Mg2TaN3 (C2/m), Zr substituting for Ta, 1 in 6; MACE-MPA-0 (machine-learned potential); substitutional energy 0.06 eV
Zr2GaC (R3m); PET-OMat-S (machine-learned potential); enthalpy of formation -0.76 eV/atom
Ti2Nb, (001) film, ca. 13 Å thick; DFT-LDA; work function Φ 3.64 eV
Pb2Sn3HgTe6 (P-1), V_{Te}⁰ defect (next to 2 Hg, 1 Pb and 3 Sn), supercell size: 36 atoms; DFT-LDA; average DOS within approximately ±0.4 eV of the Fermi level 0.293 states/eV per atom
ScHf3Zr2 (P-62m), Zr_{Sc}⁰ defect, supercell size: 48 atoms; MS-PBEl; average DOS within approximately ±0.4 eV of the Fermi level 0.863 states/eV per atom
W2Si (Fddd), Ga_{Si} defect, 1 of 12 replaced; HSE06 hybrid DFT; substitutional energy 1.33 eV
Sc4CuC2Sb (P-6m2), Ge_{Sb} defect, 1 of 4 replaced; optB88-vdW (remark: doubtful: it includes the strain energy of another functional's geometry); substitutional energy 0.25 eV
Ti5Ru2C3 (R-3m), B_{i}⁰ defect, supercell size: 40 atoms; r2SCAN meta-GGA; average DOS within approximately ±0.4 eV of the Fermi level 0.505 states/eV per atom
Ag5Al (Pmmn), Ge_{Al} defect, 1 of 4 replaced; HSE06 hybrid DFT; average DOS within approximately ±0.4 eV of the Fermi level 0.248 states/eV per atom
AgCu2Al4 (R-3m), Hg_{Al} defect (next to 12 Al), 1 of 16 replaced; r2SCAN meta-GGA; substitutional energy 0.87 eV
Hg4SSe2Te (I-42m), H_{i}⁰ defect, 32-atom cell, μi = μi(pure element); HSE06 hybrid DFT (remark: doubtful: it includes the strain energy of another functional's geometry); formation energy E_f 0.81 eV
MgCd2Y3PtCu2 (Amm2); MS-B86bl; average DOS within approximately ±0.4 eV of the Fermi level 0.782 states/eV per atom; mixing energy relative to Mg3Y3PtCu2 and Cd3Y3PtCu2 in the P-62m structure -8.491 meV per atom